DFT results

compound  symmetry  system  functional  remark  result
AsBaMn  #129  at 4.5 GPa  HSE  doubtful: it relaxed to a cell whose proportions differ from the given one's by over 8%  total magnetic moment per atom 1.3 μ_B/atom
D019 SnTi3  #194  +1% biaxial strain in the (0001) plane  GGA-PBEsol  -  computed band gap 0.0 eV